Calculated properties

According to r2SCAN meta-GGA, OSc3Y in P21/c has a volume of 20.7 Å³ per atom. At the r2SCAN meta-GGA level, BaInPd2 in Pnma shows a volume of 24.6 Å³ per atom. According to r2SCAN meta-GGA, wolframite-type gallium tantalate has a volume of 10.6 Å³ per atom. At the r2SCAN meta-GGA level, IrB in P-6m2 shows a volume of 10.8 Å³ per atom.